Computed values

RuTi in Pm-3m, Sn migration by the vacancy mechanism, on Ti's site, paired with a vacancy of Ti by r²SCAN (remark: not checked against measurements) => E_b(solute–vacancy), with E_b > 0 for attraction 0.11 eV